Calculations on TlCuPaTe3 (thallium copper protactinium telluride) (Cmcm) with r2SCAN+rVV10 yield a mean atomic volume of 31 A^3/atom. With DFT-r2SCAN, we obtain for KTlBeF6 (potassium thallium beryllium fluoride) (P2_1/m) an electron density-of-states effective mass of 0.88 m_e, an effective density of states for electrons at T = 300 K of 2.1e+19 cm⁻³, a gap to the next-higher conduction band of 1.54 eV, a hole effective mass mh* of 10 m_e, a m*_DOS,h of 13 m_e and a Nv at 300 K of 1.1e+21 cm⁻³. With r2SCAN+rVV10, we obtain for CoNb2Se4S2 (C2/m) an E_form of -0.8 eV atom⁻¹. Calculations on Ba3Pt2In9 intermetallic (Immm) with DFT-r2SCAN yield a nearest-neighbour bond length d(Pt–In) of 2.75 Å, a shortest In–In distance of 2.99 Å and a nearest-neighbour bond length d(Ba–In) of 3.49 Å.